DFT-PBEsol run on CsC (space group Pnma) finished: computed band gap = 3.00 eV
DFT (LDA) run on Al3Co3Si (space group #166), bismuth-on-silicon substitution (Bi_Si), 1 in every 4 substituted (remark: doubtful) finished: net spin moment of the cell = 0.062 μB